Computed values

When the reaction MoO2Br* + H2 → MoHO2* + HBr on amorphous HfO2 with 6.7 OH per nm², carrying the product of O-H* + MoO2Br2 → O-MoO2Br* + HBr (1.19 nm² cell, gas at 10 Pa) is calculated with transition-state theory on ωB97M-V//r²SCAN+rVV10 (remark: not checked against measurements; one patch of a glass that a learned potential made), the Arrhenius activation energy of the reaction from the adsorbed state (250 °C) is 1.42 eV, the log10 of the rate constant of the reaction from the adsorbed state in s⁻¹ (250 °C) is -3.5, the log10 of the reverse rate constant in s⁻¹ (250 °C) is 11.6 and the log10 of the reaction probability per collision (250 °C) is -16.0.

We ran r²SCAN+rVV10 on MoO2Cl2 adsorbed on a full inhibitor layer of isopropanol (bound by iPrOH → C3H7O* + ½ H2; 5.0 per nm²), less one molecule per cell, on clean TiN(100) surface (lateral cell area: 1.78 nm²) (remark: it binds more strongly between the inhibitors) and found that its shortest distance from the molecule's Cl to the surface's Ti is 2.55 Å, its shortest distance from the molecule's O to the surface's Ti is 1.79 Å, its height of the precursor's Mo above the undisturbed layer's top heavy atom is -0.8 Å and its net Bader charge of the adsorbed molecule is -1.22 e.

When the reaction O-H* + Ru(EtCp)2 → O-Ru(EtCp)* + EtCpH (Ru(EtCp)2 = bis(ethylcyclopentadienyl)ruthenium) at a full inhibitor layer of benzoic acid (bound by PhCOOH + OH* → C7H5O2* + H2O; 3.4 per nm²) on amorphous SiO2 with 4.1 OH per 100 Å² of surface (lateral cell area: 1.45 nm²) is calculated with HSE06-D3(BJ)//r²SCAN+rVV10 (remark: not checked against measurements; from a constrained structure, not a true saddle; one patch of a glass that a learned potential made; the slab has a lower form), the transition-state energy (relative to the separated reactants) is 6.61 eV and the activation barrier (from the adsorbed state) is 7.45 eV.

When tetrakis(dimethylamido)hafnium adsorbed on a full inhibitor layer of benzenethiol (bound by PhSH → C6H5S* + ½ H2; 1.9 per nm²), less one molecule per cell, on clean Ru(0001) (cell footprint 1.57 nm², gas pressure set to 10 Pa) is calculated with transition-state theory on r²SCAN+rVV10 (remark: not checked against measurements; the inhibitors move aside, over an unknown barrier; with estimated vibrations), the log10 of the equilibrium fractional coverage by the intact molecule, ignoring reactions (250 °C) is 0.0.